P21/c HfO2 with 3.12% of the cations replaced by Mg, charge-balanced by O vacancies at 1.56% site concentration, epitaxial constraint: polar phase (001), biaxial strain +1%, orientation of lowest energy for this phase, 1 SQS, Hf31MgO63 / r2SCAN+rVV10 / mean Born effective charge on Mg atoms 2.27 e / mean Born effective charge on Hf atoms 5.09 e / mean Born effective charge on O atoms -2.54 e